Computed values

hexagonal CaMgIn(10-10) surface (P-62m), slab thickness = 13.8 Å
functional: vdW-DF2
remark: doubtful: it includes the strain energy of another functional's geometry
surface energy σ: 0.8 J/m2

Zr2O (P-3m1), (11-20) surface, 6.5 Å film
functional: HSE06
remark: doubtful: it includes the strain energy of another functional's geometry
surface energy σ: 2.0 J/m2

tetragonal FeCo2Pt(100) surface (I-4m2), slab thickness = 5.4 Å
functional: HSE06
remark: doubtful: it includes the strain energy of another functional's geometry
surface energy σ: 1.7 J/m2

Mg4Pd5Au (P4/mmm), (101) surface, 12.6 Å film
functional: PET-OMat-S (machine-learned potential)
surface energy σ: 1.3 J/m2

tetragonal PbSn2SSe2(110) surface (I4/mmm), slab thickness = 5.9 Å
functional: LDA
remark: doubtful: it includes the strain energy of another functional's geometry
surface energy σ: 0.3 J/m2

orthorhombic CaCuAl(100) surface (Pnma), slab thickness = 3.5 Å
functional: PBEsol
surface energy σ: 1.0 J/m2

tetragonal V8Mo(100) surface (I4/mmm), slab thickness = 13.4 Å
functional: r²SCAN+SOC
remark: doubtful: it includes the strain energy of another functional's geometry
surface energy σ: 2.7 J/m2

orthorhombic SrZnGa(100) surface (Imm2), slab thickness = 4.6 Å
functional: PBEsol
surface energy σ: 0.9 J/m2

tetragonal AuCu2Zn(100) surface (I-4m2), slab thickness = 7.5 Å
functional: HSEsol
remark: doubtful: it includes the strain energy of another functional's geometry
surface energy σ: 1.4 J/m2

monoclinic TiWO3(100) surface (C2/m), slab thickness = 15.6 Å
functional: r²SCAN
surface energy σ: 1.3 J/m2

B2 uranium antimonide(110) surface, slab thickness = 7.8 Å
functional: PBEsol+SOC
surface energy σ: 1.0 J/m2

tetragonal Y2IrIn(110) surface (P4/mmm), slab thickness = 4.9 Å
functional: r²SCAN
surface energy σ: 1.0 J/m2

Ta2Au (Fmmm), (010) surface, 10.6 Å film
functional: r²SCAN
surface energy σ: 2.3 J/m2

orthorhombic AgCu6(010) surface (Immm), slab thickness = 3.5 Å
functional: CHGNet 0.3.0 (machine-learned potential)
surface energy σ: 1.1 J/m2

monoclinic Sr2CoReO6(010) surface (P2_1/c), slab thickness = 8.3 Å
functional: r²SCAN+rVV10
remark: not the ground state; doubtful: it includes the strain energy of another functional's geometry
surface energy σ: 1.5 J/m2

rhombohedral CaPdCuGa(11-20) surface (R3m), slab thickness = 4.3 Å
functional: r²SCAN
surface energy σ: 1.1 J/m2